Compound, Case, Method, Remark, Result
clean W(110), "reaction [CH3O3S]* + Hf(NMe2)4 → NMe2* + [CH3O3S]Hf(NMe2)3* (Hf(NMe2)4 = tetrakis(dimethylamido)hafnium) at a full inhibitor layer of methanesulfonic acid (bound by MeSO3H → CH3SO3* + ½ H2; 6.1 per nm²), less one molecule per cell,, 1.48 nm² surface unit cell", optB88-vdW//r²SCAN+rVV10, not checked against measurements; a lower path may exist; an unconfirmed saddle, transition-state energy relative to the separated reactants 1.42 eV
amorphous HfO2 with 6.7 OH per nm², "reaction O-H* + HfCp(NMe2)3 → O-Hf(C5H5)(NMe2)2* + HNMe2 (HfCp(NMe2)3 = (cyclopentadienyl)tris(dimethylamido)hafnium) at a full inhibitor layer of acetylacetone (enol) (bound by Hacac + OH* → C5H7O2* + H2O; 3.3 per nm²), 1.19 nm² cell", ωB97M-V//r²SCAN+rVV10, "not checked against measurements; a higher saddle may lie on the way; a surface atom is drawn up, over an unknown barrier; an unconfirmed saddle; one patch of a glass that a learned potential made", "transition-state energy relative to the separated reactants 1.63 eV; energy barrier with respect to the adsorbed state 2.51 eV; shift of the transition-state energy by the inhibitor, inhibited less uninhibited surface, each at its best site 3.44 eV"
a-SiO2 (4.1 OH/nm²), "reaction O-H* + Hf(OtBu)4 → O-Hf(OtBu)3* + tBuOH (Hf(OtBu)4 = tetrakis(tert-butoxo)hafnium) at a full inhibitor layer of bis(dimethylamino)dimethylsilane (bound by SiMe2(NMe2)2 + H* → SiC4H12N* + C2H7N; 2.1 per nm²), less one molecule per cell,, 1.45 nm² surface unit cell", rev-vdW-DF2//r²SCAN+rVV10, not checked against measurements; one patch of a glass that a learned potential made; the reference layer relaxed to a lower form; the slab has a lower form, "transition-state energy relative to the separated reactants -0.22 eV; ΔEr for forming the adsorbed products from the non-interacting reactants -0.54 eV; reaction energy to the fully separated products, referenced to the separated reactants -0.42 eV"
clean Ru(0001), "reaction [C6H17NSi2]H* + Ru(EtCp)2 → [C6H17NSi2]Ru(EtCp)* + EtCpH (Ru(EtCp)2 = bis(ethylcyclopentadienyl)ruthenium) at a full inhibitor layer of hexamethyldisilazane (bound by SiMe3(NHSiMe3) → Si2C6H18N* + ½ H2; 1.9 per nm²), less one molecule per cell,, 1.57 nm² surface unit cell", r²SCAN+rVV10, not checked against measurements; other bonds change too, "transition-state energy relative to the separated reactants 1.47 eV; ΔEr for forming the adsorbed products from the non-interacting reactants 0.96 eV; reaction energy to the fully separated products, referenced to the separated reactants 2.10 eV"